Simulation summary

Formula & Functional & Remark & 0 K thermochemical threshold energy [eV] \\
\hline
electron-impact fragmentation of NbO(OH) gas into the positive ion NbO⁺ and the negative ion OH⁻ & CCSD(T)//ωB97X-D3(BJ) & not checked against measurements; some of this molecule's thresholds have a large triples correction & 10.07 \\